P(010) (Cmce) deposited on RbI(110) (Fm$\bar{3}$m) was studied in r2SCAN+rVV10 with HSE06 band edges, where its valence offset (film less substrate) equals 1.64 eV and its conduction offset (film less substrate) equals -2.57 eV.
Within r2SCAN+rVV10 with HSE06 band edges, InTaO$_{4}$(010) (P2/c) deposited on Ca$_{2}$Al$_{2}$O$_{5}$(010) (Ima2) is found to have a valence offset (film less substrate) of -1.04 eV and a conduction offset (film less substrate) of -0.965 eV.